Computed values

Cs₂PdSb₂ in Cmcm, (010) slab, thickness t = 15.1 Å; HSE; E_vac − E_VBM: 2.6 eV
cotunnite-type manganese difluoride in Pnma, (001) slab, thickness t = 3.4 Å; HSE (remark: not the ground state); E_vac − E_VBM: 7.5 eV
CaS₅Sr₄ in I4/mmm, (100) slab, thickness t = 6.3 Å; optB88-vdW; E_vac − E_VBM: 3.9 eV
GeSb2Te4 in R3m, sheet, 1 layer; r2SCAN+rVV10 (remark: doubtful); E_vac − E_VBM: 5.2 eV